amorphous InGaZnO4, Ga atom (bonded to 5 O; 3.83 Å from the defect) at an O vacancy (charge +2; the missing O was bonded to 1 In, 1 Ga and 1 Zn; nearest metals In at 2.1 Å, Ga at 2.3 Å, Zn at 2.4 Å, In at 3.0 Å and In at 3.4 Å) / DFT (r2SCAN) (remark: such values missed their lab check; a learned potential made the glass; the sign means little, as η is near 1) / quadrupole interaction constant C_Q of the ⁷¹Ga nucleus -24.0 MHz / electric field gradient asymmetry parameter 0.92
amorphous form of Ga2O3, Ga atom (bonded to 5 O; 3.51 Å from the defect) at interstitial H (charge -1; as H on metal; nearest metals Ga at 1.6 Å, Ga at 2.1 Å, Ga at 2.8 Å, Ga at 2.8 Å and Ga at 3.5 Å) / HSE06 on r²SCAN geometries (remark: such values missed their lab check; a learned potential made the glass; usually not the lowest form at this charge) / quadrupole interaction constant C_Q of the ⁷¹Ga nucleus 7.3 MHz
amorphous mixed oxide of indium, gallium and zinc in the atomic proportions 2:1:1, Ga atom (bonded to 4 O; 2.67 Å from the defect) at interstitial H (charge +1; as a hydroxyl; nearest metals Zn at 2.5 Å, In at 2.5 Å, In at 2.6 Å, Ga at 2.7 Å and In at 3.1 Å) / HSE06 on r²SCAN geometries (remark: such values missed their lab check; a learned potential made the glass) / quadrupole interaction constant C_Q of the ⁷¹Ga nucleus 14.9 MHz
amorphous mixed oxide of indium, gallium and zinc in the atomic proportions 1:3:2, Ga atom (bonded to 4 O; 3.93 Å from the defect) at an O vacancy holding one H (charge -1; as H on metal; the missing O was bonded to 3 Ga; nearest metals Ga at 1.6 Å, Ga at 1.8 Å, Ga at 2.1 Å, Ga at 3.4 Å and Ga at 3.6 Å) / DFT (r2SCAN) (remark: such values missed their lab check; a learned potential made the glass; metals trap two of the electrons, and in HSE06 such forms are almost never as stable as charge +1) / quadrupole interaction constant C_Q of the ⁷¹Ga nucleus 12.9 MHz / electric field gradient asymmetry parameter 0.36